Simulation summary

3C-silicon carbide [F-43m, no. 216], Cr dopant on a Si site (CrSi), 1×10²⁰ cm⁻³ of defects in the +2 charge state, neglecting phonon-carrier scattering by r2SCAN + T-matrix and Boltzmann transport (remark: this method missed its lab check on dopants that give free carriers; the defect's scattering is probably a little low; may not be converged in the phonon mesh) → phonon thermal conductivity k_ph at 300 K for a Casimir length of 20 nm 29.7 W/m-K, phonon thermal conductivity k_ph at 300 K for a Casimir length of 100 nm 66.6 W/m-K, phonon thermal conductivity k_ph at 300 K for a Casimir length of 1000 nm 130 W/m-K